formula, symmetry, system, theory, remark, result
Cr₄NbTi, "F-43m, no. 216", -, r2SCAN, -, lowest Γ-point phonon frequency excluding acoustic modes (imaginary reported as negative) 210.4 cm-1
Al₂In₂P₃As, "P-4m2, no. 115", -1.5% [110] uniaxial strain, GFN1-xTB (tight binding), without LO-TO splitting, highest phonon wavenumber at q = 0 (without LO–TO splitting) 373 cm-1
Ag₂Rh₃Sb, "P-3m1, no. 164", -1.2% isotropic strain within the (0001) plane, r2SCAN, -, lattice strain Δd/d0 of the (0001) planes 0.960 %
Al₃InSc₂N₆, "P-3m1, no. 164", -, r²SCANh, -, calculated E_gap 2.3 eV
ZnCuPtSr, "R3m, no. 160", -, SG4, -, formation energy -0.4 eV per atom
PbHgS₂, "Cm, no. 8", -, r2SCAN, -, atomic volume 29 Å³ per atom
InTi₄C₂P, "P-6m2, no. 187", -, r²SCAN+SOC, -, formation energy -1.0 eV per atom
InPt₂Ti₂Sb, "I-42d, no. 122", -, LDA, -, atomic volume 19 Å³ per atom
Ti₄PbO₉, "C2, no. 5", -, HSE06, -, lowest Γ-point phonon frequency excluding acoustic modes (imaginary reported as negative) 29.39 cm-1
In₃Nb, "Fmmm, no. 69", -, HSE06, -, atomic volume 21 Å³ per atom
HgZnSSe, Pmm2, -, PBEsol+D3(BJ), -, atomic volume 23 Å³ per atom
BeNaN, "P6₃/mmc, no. 194", -, r²SCAN+D3(BJ), -, electron effective mass m* 0.31 m_0
NbMo2Si6, C222, -, N12, -, density of states N(E) averaged over approximately EF ± 0.2 eV 0.295 states/eV per atom
Hg₄CdSe₃Te₂, "Cm, no. 8", -, PBEsol, -, atomic volume 31 Å³ per atom
Zn₃BeTeS₃, "Cm, no. 8", -, PBEsol, -, electron effective mass m* 0.22 m_0
Ti₄Te₃Se, "C2, no. 5", at the lattice parameters of Hf₄Te₃Se, PET-OMat-S (machine-learned potential), without LO-TO splitting, highest phonon wavenumber at q = 0 (without LO–TO splitting) 220 cm-1
PbSnBa₂O₆, "C2/m, no. 12", -, PBEsol+D3(BJ), -, atomic volume 15 Å³ per atom
In₂RhAu, "P4/mmm, no. 123", at the lattice parameters of IrRhIn₂, r2SCAN, -, ρλ perpendicular to the c-axis 9.439 10⁻¹⁶ Ω m²; ρλ along the c-axis 12.37 10⁻¹⁶ Ω m²
BeRb₃KP₂, "R3m, no. 160", -, r²SCAN+D3(BJ)-ATM, -, Γ-point frequency of the computational cell's topmost phonon branch 873.5 cm-1; mixing energy relative to Rb₄BeP₂ and K₄BeP₂ in the R-3m structure 6.601 meV/atom
T′-lanthanum cuprate, "I4/mmm, no. 139", -, PBEsol, -, lowest Γ-point phonon frequency excluding acoustic modes (imaginary reported as negative) 123.4 cm-1
SnCu₅Si, "P4/mmm, no. 123", -, PBEsol, -, atomic volume 14 Å³ per atom
PtLa₂S, "R-3m, no. 166", -, PBEsol, -, incompressibility 75 GPa
Ta5Mo3, Im-3m, -, PBEsol, -, incompressibility 232 GPa
La₂S₂Te, "P-3m1, no. 164", -, optB88-vdW, -, formation energy -2.2 eV per atom